DFT results

Formula & System & Theory & Remark & Result \\
\hline
Si substituted for one Ti atom 0.2 Å below the TiN(100) surface & - & r²SCAN+rVV10 on rescaled rev-vdW-DF2 geometries & the same calculation in rev-vdW-DF2 missed its lab check on pure metals & substitution energy of Si for Ti relative to bulk Si and bulk Ti 3.84 eV \\
RhAl(110) slab with one Ir atom substituted at the Rh site 4.3 Å below its Al/Rh-terminated surface & - & RPBE on rescaled rev-vdW-DF2 geometries & the same calculation in rev-vdW-DF2 missed its lab check on pure metals; run without spin, though it may be magnetic & substitution energy of Ir for Rh relative to bulk Ir and bulk Rh 0.24 eV \\
single Ir-for-Mo substitution 1.5 Å under the terminating Si plane of Mo$_{3}$Si(110) & - & r²SCAN+rVV10 on rescaled rev-vdW-DF2 geometries & the same calculation in rev-vdW-DF2 missed its lab check on pure metals & substitution energy of Ir for Mo relative to bulk Ir and bulk Mo 0.41 eV; segregation energy relative to the equivalent site 4.1 Å below the surface (negative if this site is favored) -0.33 eV \\
In atom occupying an W site in amorphous W$_{2}$C & unweighted average over sites & RPBE on r²SCAN geometries & not checked against measurements; a learned potential made the glass & E$_{sub}$ (vs. bulk In and bulk W) 1.95 eV \\
NiSi(111) slab with one Zr atom substituted at the Si site 2.5 Å below its Ni/Si-terminated surface & indices refer to a cell with b < a < c & r²SCAN+rVV10 on rescaled rev-vdW-DF2 geometries & the same calculation in rev-vdW-DF2 missed its lab check on pure metals; a whole plane shifted sideways, so it may depend on the slab's size & substitution energy of Zr for Si relative to bulk Zr and bulk Si 0.17 eV; segregation energy relative to the equivalent site 4.9 Å below the surface (negative if this site is favored) -0.50 eV \\
Ru in place of one Al atom 2.1 Å below the Al/Ru-terminated RuAl(110) surface & - & BEEF-vdW on rescaled rev-vdW-DF2 geometries & the same calculation in rev-vdW-DF2 missed its lab check on pure metals; magnetic, but relaxed without spin & substitution energy of Ru for Al relative to bulk Ru and bulk Al 2.21 eV \\
single Nb-for-Ir substitution 0.6 Å under the terminating Si plane of IrSi(011) & indices refer to a cell with b < a < c & BEEF-vdW on rescaled rev-vdW-DF2 geometries & the same calculation in rev-vdW-DF2 missed its lab check on pure metals & substitution energy of Nb for Ir relative to bulk Nb and bulk Ir 1.17 eV; segregation energy relative to the equivalent site 3.5 Å below the surface (negative if this site is favored) 0.37 eV \\
Y on Ti's site in amorphous Ti38B25N37 & mean over sites & PBEsol on r²SCAN geometries & not checked against measurements; a learned potential made the glass & E$_{sub}$ (vs. bulk Y and bulk Ti) 0.96 eV \\
tin replacing one host atom in the outermost plane of the titanium (0001) surface & - & rev-vdW-DF2 & this method missed its lab check on pure metals; magnetic, but relaxed without spin & E$_{f}$(Sn_Ti) with μ_Sn from solid α-Sn and μ_Ti from solid Ti -2.31 eV \\
Si/Ti-terminated Ti$_{5}$Si$_{3}$(0001) with one outermost Si atom replaced by Pt & - & RPBE on rescaled rev-vdW-DF2 geometries & the same calculation in rev-vdW-DF2 missed its lab check on pure metals & substitution energy of Pt for Si relative to bulk Pt and bulk Si 0.13 eV; segregation energy relative to the equivalent site 5.1 Å below the surface (negative if this site is favored) -0.29 eV \\
ε-TaN(10$\bar{1}$1), N-terminated, with one N at 4.8 Å depth replaced by Zr & Zr moves off-site on relaxation & r²SCAN+rVV10 on rescaled rev-vdW-DF2 geometries & the same calculation in rev-vdW-DF2 missed its lab check on pure metals; metastable, as a structure with a displaced host atom lies over 1 eV lower & E$_{subst}$(Zr_N) relative to Zr(s) and NH$_{3}$(g) − 3/2 H$_{2}$ 11.24 eV \\
TiSi(210) slab with one Sn atom substituted at the Ti site 0.4 Å below its Si/Ti-terminated surface & setting with a > c > b, off-site relaxation of Sn & BEEF-vdW on rescaled rev-vdW-DF2 geometries & the same calculation in rev-vdW-DF2 missed its lab check on pure metals & E$_{f}$(Sn_Ti) with μ_Sn from solid α-Sn and μ_Ti from solid Ti 1.82 eV; segregation energy relative to the equivalent site 5.1 Å below the surface (negative if this site is favored) -2.83 eV \\